Simulation summary

In2GaP2Sb in P3m1 was studied in PET-MAD-S 1.6 (machine-learned potential), where its c44 equals 26.35 GPa, its Poisson's ratio (Voigt–Reuss–Hill average) equals 0.282, its calculated Vickers hardness (empirical relation) equals 4.553 GPa, its polycrystalline longitudinal sound velocity equals 4.455 km s⁻¹, its polycrystalline transverse sound velocity equals 2.453 km s⁻¹ and its Debye temperature from elastic constants equals 272.4 K.